Calculated properties

We ran r2SCAN on BaNiN3 (C2/m) and found that its electron density-of-states effective mass is 7.2 m_0, its effective density of states for electrons at T = 300 K is 4.8e+20 cm⁻³, its energy difference between the first and second conduction bands is 0.36 eV, its hole effective mass is 8.1 m_0, its hole DOS effective mass is 18 m_0 and its hole effective density of states (Nv) at 300 K is 2e+21 cm⁻³.

When PbZnCl4 (I41/amd) is calculated with r2SCAN+rVV10, the hole effective mass m_h* in the (001) plane is 0.77 m_0 and the hole effective mass along the c axis is 5.1 m_0.

When La5Ru2Pd (I4/mcm) is calculated with r2SCAN, the unscreened intraband plasma energy is 2.52 eV, the smallest principal Drude plasma energy ħω_p is 2.32 eV, the energy of the lowest plasmon mode is 10.76 eV, the −Re(ε)/Im(ε) at a wavelength of 633 nm is 0.20, the absorptance averaged over the solar spectrum in the opaque limit is 38 % and the light transmittance τ_v of a 10 nm layer is 19 %.

When Na4Ce3MnS8 (R-3m) is calculated with r2SCAN, the net magnetic moment μ is 0.44 μB/atom.

We ran r2SCAN+U on AgNiPtO4 (Imma) and found that its density of states at the Fermi energy is 0.24 per eV per atom.

When Ca2Pt3InGa4 (P-4m2) is calculated with r2SCAN, the real part of the dielectric function at 633 nm is -11 and the imaginary permittivity ε″ at 633 nm is 13.

We ran r2SCAN+rVV10 on C24H10Br2F8N4 (P-1) and found that its electron density-of-states effective mass is 9.5 m_0, its effective density of states for electrons at T = 300 K is 7.4e+20 cm⁻³, its energy difference between the first and second conduction bands is 0.42 eV, its hole DOS effective mass is 20 m_0, its hole effective density of states (Nv) at 300 K is 2.3e+21 cm⁻³ and its energy separation between the two highest valence bands is 0.09 eV.

We ran r2SCAN on Rb2Zn3ScF12 (R-3m) and found that its unscreened intraband plasma energy is 1.35 eV, its smallest principal Drude plasma energy ħω_p is 0.09 eV, its energy of the lowest plasmon mode is 1.26 eV, its transparency window width above the plasmon energy is 6.84 eV, its absorptance averaged over the solar spectrum in the opaque limit is 85 % and its light transmittance τ_v of a 10 nm layer is 95 %.